First-principles data

r2SCAN meta-GGA run on AgPtF6 (space group P-1) finished: atomic volume = 14 Å³ per atom